{"compound": "Cu2ZnSiSTe3", "space_group": "Cm", "system": "Ga substituting for Zn, 1 in 4", "method": "r²SCAN", "a-axis length [Å]": 8.287, "cell length b [Å]": 8.262, "lattice constant c [Å]": 6.999, "average bond length at the dopant site (4 nearest neighbors) [Å]": 2.694, "relative change in mean atomic volume [%]": 1.100}